Simulation summary

Crystal & Case & Method & Remark & Result \\
\hline
isolated Br atom on unsupported graphene containing an SW(55-77) defect & where it lands & r²SCAN+rVV10 & - & distance to the membrane center plane 2.69 Å; Bader net charge Q_Br -0.33 e; local magnetic moment of Br (PAW sphere) 0.00 μB; shortest distance between the guest Br and the C atoms of the sheet 2.24 Å; maximum atomic displacement in the sheet 0.53 Å; net spin magnetic moment μs 0.00 μB \\
single In atom on freestanding graphene containing a C monovacancy at 4% biaxial tension & where it lands & r²SCAN+rVV10 & this method missed its lab check & atom-to-midplane distance of the sheet 1.85 Å \\
one F atom on free-standing pristine monolayer 1H-MoS2 & where it lands & r²SCAN+rVV10 & - & distance to the membrane center plane 3.22 Å; Bader net charge Q_F -0.54 e; local magnetic moment of F (PAW sphere) 0.25 μB; shortest distance between the guest F and the S atoms of the sheet 1.82 Å; maximum atomic displacement in the sheet 0.03 Å; net spin magnetic moment μs 1 μB \\
single Zr atom on freestanding 1T-HfSe2 monolayer with two Se vacancies at nearest sites on opposite faces & where it lands & r²SCAN+rVV10 & this method missed its lab check & atom-to-midplane distance of the sheet 2.00 Å \\
one B atom on an unsupported monolayer of h-BN perforated by a six-atom, one-ring pore with 6 singly H-capped rim atoms & at a site where it displaces an atom of the sheet & r²SCAN+rVV10 & bonds of the sheet break open & distance to the membrane center plane 0.27 Å; in-plane distance from the defect centre 1.58 Å; shortest distance between the guest B and the H atoms of the sheet 1.19 Å; shortest distance between the guest B and the N atoms of the sheet 1.48 Å \\
single S atom on free-standing 1L h-BN with a four-atom vacancy of one N plus its three first neighbours & where it lands & r²SCAN+rVV10 & bonds of the sheet break open & distance to the membrane center plane 0.11 Å; Bader net charge Q_S 1.38 e; local magnetic moment of S (PAW sphere) 0.32 μB; shortest distance between the guest S and the N atoms of the sheet 1.62 Å; maximum atomic displacement in the sheet 0.52 Å; net spin magnetic moment μs 0.00 μB \\
one Sr atom on free-standing monolayer 1H-MoSe2 with one Mo vacancy & at the transition state for passing through & r²SCAN+rVV10 & - & atom-to-midplane distance of the sheet 2.08 Å; Bader effective charge of Sr, positive for electron loss 1.47 e; local magnetic moment on the Sr atom from Hirshfeld partitioning 0.01 μB; total spin moment M_tot 2 μB; nearest-neighbour Sr–Se distance 2.71 Å; energy penalty for distorting the sheet 2.37 eV \\
single Hf atom on freestanding 1H-WSe2 monolayer with two adjacent Se column vacancies (four Se atoms missing) & at its deepest site & r²SCAN+rVV10 & at its deepest site the atom has taken the place of one W, which it pushed off & atom-to-midplane distance of the sheet 0.68 Å; Bader effective charge of Hf, positive for electron loss 1.60 e; local magnetic moment on the Hf atom from Hirshfeld partitioning 0.10 μB; total spin moment M_tot 2 μB; nearest-neighbour Hf–Se distance 2.58 Å; nearest-neighbour Hf–W distance 2.62 Å \\
one Li atom on free-standing pristine monolayer 1H-MoS2, at 6% biaxial tension & where it lands & r²SCAN+rVV10 & this method missed its lab check & atom-to-midplane distance of the sheet 2.94 Å \\
single Pb atom on freestanding 1H-MoS2 monolayer with two adjacent S column vacancies (four S atoms missing) & at the transition state for passing through & r²SCAN+rVV10 & - & atom-to-midplane distance of the sheet 0.00 Å; Bader effective charge of Pb, positive for electron loss -0.11 e; local magnetic moment on the Pb atom from Hirshfeld partitioning 0.00 μB; total spin moment M_tot 0.0 μB; nearest-neighbour Pb–Mo distance 2.52 Å; energy penalty for distorting the sheet 4.18 eV \\
single Ca atom on freestanding 1T-TiS2 monolayer with two S vacancies at nearest sites on opposite faces & where it lands & r²SCAN+rVV10 & this method missed its lab check & atom-to-midplane distance of the sheet 2.29 Å \\